Computed values

Task: estimate the r²SCAN result for WC (tungsten carbide) [P6̄m2, No. 187] (WC-type, (101̄1)[1̄21̄0] shear, other stress components relaxed).
Answer: volume change (at 19.7% shear strain) 2.3 %, volume change (at 21% shear strain) 2.6 %, volume change (at 22.8% shear strain) 3.3 % and volume change (at 24.5% shear strain) 3.9 %

Q: What does r²SCAN give for antipolar o-ZrO₂ (Pbca) with 6.25% of cation sites occupied by La and 6.25% by Nb (Zr₂₈La₂Nb₂O₆₄ SQS supercell, one configuration, matched to the polar phase's (001) plane at -2% biaxial strain, own lowest-energy orientation) (remark: not checked against measurements)?
A: The energy relative to the polar Pca21 film is -33.0 meV per formula unit.

Task: estimate the rev-vdW-DF2 result for the reaction cyclo[C(CH₂CH₃)(SiCl₂)CHCHCHCH]* → cyclo[C(CH₂CH₃)(SiCl)CHCHCHCH]* + Cl* on Ni/Si-terminated NiSi(010) (axes b < a < c) (remark: this method missed its lab check; the saddle has no imaginary mode on a rigid slab).
Answer: activation barrier from the adsorbed reactant 0.31 eV

Task: estimate the RPBE//rev-vdW-DF2 result for the reaction Rh(CO)₂* → Rh(CO)* + CO* on Al/Rh-terminated RhAl(110) precovered with 5.9 Al(CH₃) per nm² (surface cell area 1.01 nm²) (remark: the saddle has no imaginary mode on a rigid slab).
Answer: activation barrier from the adsorbed reactant 0.59 eV and energy of the transition state less that on the clean surface, both relative to the gas 0.49 eV

Q: What does r²SCAN give for a Zn atom (neighbours O at 1.92, 1.95 and 1.97 Å; H at 1.63 Å; nearest metal Ga at 3.09 Å; 1.63 Å from the defect) at an O vacancy holding one H (charge -1; as H on metal; the missing O was bonded to 1 Ga and 3 Zn; nearest metals Zn at 1.7 Å, Zn at 1.9 Å, Ga at 2.2 Å, Zn at 2.6 Å and Ga at 3.2 Å) in amorphous ternary oxide containing gallium and zinc in a mole ratio of 1 to 1 (remark: not checked against measurements; a learned potential made the glass; metals trap two of the electrons; without the cell's charged background, about 0.2 eV higher per unit of positive charge; with the core hole its sign may differ)?
A: The initial-state Zn 1s binding-energy shift (relative to its element's mean in the defect-free film) is 0.11 eV and the initial-state Zn 1s binding-energy shift (relative to the same atom without the defect) is 0.20 eV.

Q: What does rev-vdW-DF2 give for SiH3N(CH3)2 adsorbed on Si-terminated tetragonal WSi2(112) precovered with 14.5 Si per nm² (1.24 nm² cell) (remark: the search may have missed a lower arrangement of the layer)?
A: The net Bader charge on the adsorbate is -0.04 e, the work function change on adsorption is -1.19 eV and the highest harmonic wavenumber of the adsorbate is 3015 cm-1.

Task: estimate the PBE0-D3(BJ)//ωB97X-D3(BJ) result for the gas-phase ligand-exchange reaction Ir(CH₂CHCH₂)(CO)₃ + Zn(C₂H₅)₂ → Ir(C₂H₅)(CO)₃ + Zn(CH₂CHCH₂)(C₂H₅) (remark: not checked against measurements; DFT didn't confirm the whole path; the saddle lies below the separated products; part of the path wasn't followed, so the barrier may be higher).
Answer: transition-state enthalpy at 298 K (relative to the separated reactants, singlet path) 10.2 kJ/mol

Q: What does RPBE give for Ti diffusion along the Σ5 twist grain boundary on the (001) plane of fcc Rh (remark: the same calculation in r2SCAN missed its lab check)?
A: The activation energy including any defect formation (along [310]) is 1.77 eV and the activation energy including any defect formation (along [-130]) is 1.79 eV.

Task: estimate the RPBE at r2SCAN's lattice result for an interstitial hydrogen atom paired with a sulfur-on-nitrogen substitution in c-boron nitride (charge state 0, C_3v symmetry).
Answer: bond length H-B (at the defect) 1.154 Å

Task: estimate the r²SCAN result for a Zn atom (bonded to 4 O; 2.86 Å from the defect) at interstitial H (charge -1; as a hydroxyl; nearest metals Ga at 2.3 Å, Zn at 2.6 Å, Ga at 2.6 Å, In at 2.8 Å and Zn at 2.9 Å) in amorphous indium gallium zinc oxide with an atomic ratio of In:Ga:Zn = 1:4:1 (remark: such values missed their lab check; a learned potential made the glass; metals trap two of the electrons, and in HSE06 such forms are almost never as stable as charge +1; includes a lasting rearrangement of the glass).
Answer: quadrupole coupling C_Q of ⁶⁷Zn -25.5 MHz and field-gradient asymmetry η 0.30

Q: What does HSE give for F on As's site in free-standing monolayer arsenene (buckled honeycomb) (remark: the same atoms are lower as another defect; such sites, shapes and spins missed their lab check)?
A: The net spin moment (charge -1) is 1 μB, the distance from the F atom to its nearest neighbour, As (charge -1) is 1.78 Å and the Bader charge of the F atom (charge -1) is -0.73 e.

Q: What does r2SCAN-D4//ωB97X-D3(BJ) give for the gas-phase reaction HfCpCl3 + cyclo[OSiH2OSiH2OSiH2] → Hf(OSiH2OSiH2OSiH2(cyclo[CHCHCHCHCH]))Cl3 (second reactant: a molecular model of a siloxane ring of three Si; surface modeled: silica) (remark: not checked against measurements; another of the model's groups binds in the highest saddle, which may lie too low)?
A: The activation enthalpy at 298 K (from separated reactants, singlet path) is 136.9 kJ/mol.

Q: What does r2SCAN+rVV10 give for the reaction CH3* + H* → CH4(g) (recombinative desorption) at two top atoms that face each other across a trough (Al-CH3 and As-H) on otherwise clean AlAs(110) surface (1.36 nm² supercell) (remark: its k-points omit Γ, so the gap may be too wide)?
A: The lowest unoccupied level of the slab (after the step, with any gaseous product gone, relative to vacuum) is -3.96 eV.

Q: What does r2SCAN+rVV10 give for cubic zinc-blende ZnO with 33.3% of the cations substituted by Mn (cell and ions relaxed to zero stress, single Zn₃₂Mn₁₆O₄₈ SQS cell) (remark: an electronic state is unsure)?
A: The mean Bader charge of Zn is 1.27 e, the mean Bader charge of Mn is 1.42 e and the mean Bader charge of O is -1.32 e.

Q: What does HSE give for t-phase Hf₀.₂₅Zr₀.₇₅O₂ (P42/nmc) with 3.12% Mg (cation-site basis) and 1.56% compensating O vacancies (O-site basis) (cell and ions relaxed to zero stress, single Zr₂₄Hf₇MgO₆₃ SQS cell) (remark: the same calculation in r2SCAN+rVV10 missed its lab check)?
A: The mean static permittivity (at fixed strain) is 56.7, the lowest principal static permittivity (at fixed strain) is 19.1, the middle principal static permittivity (at fixed strain) is 74.1 and the highest principal static permittivity (at fixed strain) is 76.7.

Q: What does RPBE//r2SCAN+rVV10 give for the etch step (*O)2(*S)SiF + H(g) → (*O)2SiHF + *S• (H• breaking the Si-S back bond, from the Si side; S in place of one of the site's O neighbours) on SiO₂(101) surface in the α-cristobalite phase with a silanol number of 4.9 OH/nm² (single silanols) (1.63 nm² surface cell) (remark: not checked against measurements)?
A: The adsorption energy before reaction (negative if bound) is 0.08 eV and the reaction energy (from the separated reactants to the product) is 0.42 eV.

Q: What does HSE06 on r2SCAN geometries give for an H atom (neighbours Ga at 1.54 Å (which has 3 O), Ga at 1.93 Å (4 O); nearest O at 2.29 and 2.46 Å) at an O vacancy holding one H (charge -1; as H on metal; the missing O was bonded to 3 Ga; nearest metals Ga at 1.7 Å, Ga at 1.8 Å, Ga at 2.2 Å, In at 3.2 Å and Ga at 3.4 Å) in amorphous ternary oxide containing indium and gallium in a mole ratio of 1 to 5 (remark: such values missed their lab check, which had only other elements; a learned potential made the glass; metals trap two of the electrons, and in HSE06 such forms are almost never as stable as charge +1)?
A: The quadrupole coupling C_Q of ²H is 0.103 MHz and the field-gradient asymmetry η is 0.17.

Q: What does GGA-PBEsol give for adsorbed F* on the (110) facet of W (tungsten) [Im3̄m, No. 229] ((5 4 1̄) vicinal slab, no reconstruction, steps ∥ [11̄1], terraces 11.6 Å across, 1 F/8.2 Å of step, mid-terrace adsorption with 3-fold bonding to terrace W)?
A: The height above the unrelaxed terrace is 1.44 Å and the shortest F-W distance is 2.12 Å.

Task: estimate the transition-state theory with Eckart tunneling on PBE0-D3(BJ)//ωB97X-D3(BJ) result for the gas-phase protolysis Hf(CH3O)4 + CH3SH → Hf(CH3O)3(CH3S) + CH3OH (remark: the same calculation in ωB97M-V missed its lab check on rates).
Answer: log10 of the rate constant in cm³ molecule⁻¹ s⁻¹ (100 °C, high-pressure limit) -15.5, log10 of the rate constant in cm³ molecule⁻¹ s⁻¹ (200 °C, high-pressure limit) -15.2, log10 of the rate constant in cm³ molecule⁻¹ s⁻¹ (300 °C, high-pressure limit) -14.9 and log10 of the rate constant in cm³ molecule⁻¹ s⁻¹ (400 °C, high-pressure limit) -14.7

Task: estimate the r2SCAN ΔSCF on r2SCAN+rVV10 geometries result for a surface Si atom (bonded to 3 Co and 3 Si, and to N of the adsorbate; 0.1 Å below the adsorbate-free surface's top heavy atom) beside intact adsorbed benzotriazole on (111)-oriented CoSi₂ with a bare surface ending in the atomic planes Si, Co, Si (at a coverage of 0.91/nm²) (remark: its lab check passed, but had no case like this).
Answer: core-level Si 2p3/2 binding energy (from the Fermi level, calibrated to one measured line) 99.71 eV, core-level Si 2p3/2 binding-energy shift (relative to the substrate's own line) 0.32 eV, initial-state part of the Si 2p3/2 shift (relative to the substrate's own line) 0.30 eV and final-state (screening) part of the Si 2p3/2 shift (relative to the substrate's own line) 0.02 eV

Q: What does rev-vdW-DF2 give for AlCl₃(ads) → AlCl₂(ads) + Cl(ads) on Al/Cu-terminated η2-CuAl(001) in the b < c < a axis setting?
A: The Al-Cl distance in the transition state (breaking bond) is 2.87 Å, the magnitude of the transition state's imaginary frequency (rigid slab) is 65 cm-1, the net Bader charge on the adsorbate in the transition state is -0.89 e and the zero-point correction to the forward barrier is -0.03 eV.

Task: estimate the LAK on r2SCAN geometries result for an In atom (bonded to 5 O at 2.05 to 2.17 Å) in glassy In₂O₃ (quenched sample no. 6, free of defects) (remark: such values missed their lab check, which had only other elements; a learned potential made the glass).
Answer: quadrupole coupling C_Q of ¹¹⁵In -215 MHz

Task: estimate the HSE result for substitutional Sn on the Mo site with an adjacent H adatom in freestanding single-layer 2H-MoS₂ (remark: a lower bound, as the guest's own compounds aren't counted; not checked against measurements).
Answer: formation energy when neutral (Mo-rich, with Sn from α-Sn and H from H2 gas) 5.63 eV and formation energy when neutral (S-rich, with Sn from α-Sn and H from H2 gas) 2.71 eV

Task: estimate the TASK result for an O vacancy with added N near the interface of amorphous Al2O3 on β-Ga2O3(-201) (0.7 Å into the amorphous Al2O3 from interface 2) (remark: one site in one model; one charge is only metastable; the glass itself may hold the carrier; the same calculation in HSE06 missed its lab check).
Answer: transition level above valence band of β-Ga2O3 (+1/0) 0.53 eV

Task: estimate the rev-vdW-DF2//r2SCAN+rVV10 result for the reaction P(SiH3)3(g) + Cl* → P(SiH3)2* + SiH3Cl(g) (exchange with a surface group; the two bonds swap partners) at a surface Si atom on (001)-oriented silicon with a chemisorbed chlorine adlayer (2×1 reconstruction) (2.36 nm² supercell) (remark: not checked against measurements).
Answer: activation barrier (from the adsorbed state) 1.18 eV, transition-state energy (relative to the separated reactants) 0.83 eV and reverse barrier (from the adsorbed products) 0.62 eV

Q: What does PBEsol ΔSCF on HSE06 geometries give for a Ga atom (bonded to 6 O at 1.89 to 2.29 Å; 3.3 Å from the defect's centre; 0.2 Å into the amorphous InGaZn4O7 from the interface) at an O vacancy with added NH (charge +6; 1.6 Å into the amorphous InGaZn4O7 from the interface) in a stack of amorphous InGaZn₄O₇ with an amorphous HfO₂ overlayer (remark: atoms' shifts narrowly missed their lab check; one small model of the interface; includes a wider rearrangement of the stack; an unsure alignment; atoms move off their sites; the passivant doesn't stay bonded at the defect)?
A: The core-level Ga 2p binding-energy shift (relative to the same atom without the defect) is 0.39 eV, the initial-state part of the Ga 2p shift (relative to the same atom without the defect) is 0.42 eV and the final-state (screening) part of the Ga 2p shift (relative to the same atom without the defect) is -0.03 eV.

Task: estimate the r2SCAN with semicore states result for an O atom (bonded to 1 In and 2 Zn at 1.84 to 2.09 Å) in amorphous indium gallium zinc oxide with an atomic ratio of In:Ga:Zn = 3:1:1 (quenched sample no. 5, free of defects) (remark: such values missed their lab check; a learned potential made the glass).
Answer: quadrupole coupling C_Q of ¹⁷O 4.21 MHz

Task: estimate the ωB97M-V//ωB97X-D3(BJ) result for gaseous MnCp(CO)2(CNMe) (name: dicarbonyl(cyclopentadienyl)(methyl isocyanide)manganese) (remark: not checked against measurements; the ion is at best metastable).
Answer: anion vertical detachment energy 0.87 eV

Q: What does PBEsol ΔSCF on r2SCAN+rVV10 geometries give for an N atom (in C9H16HfN2; bonded to 2 C and Hf, and to Hf of the surface; N-C 1.38 to 1.47 Å, N-Hf 2.30 Å, N-surface Hf 2.37 Å) of the adsorbed product of the step O-Hf(C5H5)(NMe2)2* + O → O-Hf(C5H5)(NMe2)(NMeCH2)* + OH (earlier: HfCp(NMe2)3 binds at O-H and loses NMe2 as HNMe2) on hydroxylated (1̄11) face of monoclinic-phase HfO₂ bearing 2.3 terminal and 2.3 bridging OH groups per square nanometer (at a coverage of 0.76/nm²) (remark: not checked against measurements; the product may have lower forms)?
A: The core-level N 1s binding-energy shift (relative to N bonded to 2 C and Hf in gaseous HfCp(NMe2)3, a mean over 3 such atoms) is 0.67 eV.

Q: What does HSE06 on r2SCAN+rVV10 geometries give for antipolar o-Hf₀.₅Zr₀.₅O₂ (Pbca) with 6.25% of cation sites occupied by Sr and 12.5% by Ta (cell and ions relaxed to zero stress, single Hf₁₃Zr₁₃Ta₄Sr₂O₆₄ SQS cell) (remark: not checked against measurements)?
A: The theoretical band gap (counting any defect levels) is 4.64 eV.

Task: estimate the DD-r2SCAN result for a vacant silicon site paired with a gallium-on-silicon substitution in 4H-silicon carbide (h-site Si next to h-site Si, N↑ − N↓ equivalent to 1 μB with defect charge 0 and 2 μB with defect charge -1, not the ground-state form but a metastable one at charge -1) (remark: the same atoms are lower as another defect; may be a broken-symmetry spin state; the spin is unsure; the pair isn't bound at some charges).
Answer: transition level above valence band (0/-1) 0.76 eV and transition level below conduction band (0/-1) 2.74 eV

Task: estimate the ωB97X-D3(BJ) result for the gas-phase protolysis SiHFI2 + HF → SiF2I2 + H2.
Answer: Si-H distance (reacting bond in the first reactant) 1.47 Å, Si-H Mayer bond order (reacting bond in the first reactant) 0.94, Hirshfeld charge on the Si in the first reactant 0.33 e, H-F distance (reacting bond in the second reactant) 0.93 Å and H-F Mayer bond order (reacting bond in the second reactant) 0.97